Formula  Space group  System  observed  Functional  Result
CO2  P42/mnm  at 2 GPa  CO2 (dry ice, Pa-3) at ambient pressure: density = 1560 kg/m³, or 1.56 g/cm³  HSE06+D3  lattice constant a 4.089 Å; lattice constant c 4.611 Å; density 1.896 g/cm³; mean distance to the nearest neighbour 1.161 Å; shortest distance from C to its first shell of neighbours 1.161 Å; longest distance from C to its first shell of neighbours 1.161 Å
VZnCd2In3  C2/m, #12  -  -  DFT (r2SCAN)  lattice constant a 10.06 Å; lattice constant b 5.947 Å; lattice constant c 5.969 Å; density 7.734 g/cm³; mean distance to the nearest neighbour 2.922 Å; β of the conventional cell 124.5 °
MgHg2Zn2Te5  R3m, #160  R3m atomic arrangement with 43% mixed pairs  -  DFT (r2SCAN)  lattice constant a 4.499 Å; lattice constant c 55.31 Å; density 6.136 g/cm³; mean distance to the nearest neighbour 2.722 Å
K3NiO2  P4_2/mnm, #136  -3% (110) biaxial strain  -  DFT-PBEsol  lattice constant a 5.971 Å; lattice constant c 6.699 Å; density 2.895 g/cm³; mean distance to the nearest neighbour 2.181 Å; shortest distance from O to its first shell of neighbours 1.725 Å; longest distance from O to its first shell of neighbours 1.752 Å